Within r2SCAN+rVV10, C10H26O6P2Sn (space group P-1) is found to have a B_0 of 11 GPa.

YAg6Al6 (space group Immm) was studied in r²SCAN, where its B_0 equals 99 GPa.

Within r²SCAN, Ta4VB6 (space group Cmmm) is found to have a B_0 of 297 GPa.

La2MnGe3 (space group Pmm2) was studied in r²SCAN, where its B_0 equals 71 GPa.

Nb14RuPt (space group Cmmm) was studied in r²SCAN, where its B_0 equals 193 GPa.

Within r2SCAN+U, CrRhTiO6 (space group P42nm) is found to have a B_0 of 237 GPa.

K3NaRu2O8 (space group C2/c) was studied in r²SCAN, where its B_0 equals 30 GPa.

Within r²SCAN, Ca4Au3In (space group Pmmm) is found to have a B_0 of 51 GPa.

K2CoS2 (space group Ibam) was studied in r2SCAN+rVV10, where its B_0 equals 32 GPa.

BaZnOTe (space group P63mc) was studied in r2SCAN+rVV10, where its B_0 equals 51 GPa.

Within r2SCAN+rVV10, BaCaAs (space group I4/mmm) is found to have a B_0 of 35 GPa.

Within r²SCAN, ScZr2Ni2 (space group C2/m) is found to have a B_0 of 110 GPa.

Within r²SCAN, ZnAlON (space group Pmc21) is found to have a B_0 of 162 GPa.

W3Co3N (space group Fd-3m) was studied in r²SCAN, where its B_0 equals 298 GPa.

Within r²SCAN, Zr6CoCu (space group I4/mmm) is found to have a B_0 of 106 GPa.

Within r²SCAN, DyCu2Si2 (space group I4/mmm) is found to have a B_0 of 127 GPa.

Ta2Pt3Se8 (space group Pbam) was studied in r²SCAN, where its B_0 equals 30 GPa.

Ta3FeAl2C (space group Fd-3m) was studied in r²SCAN, where its B_0 equals 208 GPa.

Within r²SCAN, MgZn2Ga8 (space group C2/m) is found to have a B_0 of 54 GPa.

Within r²SCAN, Sc3NiCu2 (space group Cmmm) is found to have a B_0 of 102 GPa.

MnRh6Al5 (space group Cmmm) was studied in r²SCAN, where its B_0 equals 209 GPa.

Within r2SCAN+rVV10, In2AlF5 (space group I4mm) is found to have a B_0 of 16 GPa.

BiSnSbO6 (space group P-31c) was studied in r²SCAN, where its B_0 equals 146 GPa.

Within r²SCAN, SrHfF6 (space group P21/c) is found to have a B_0 of 52 GPa.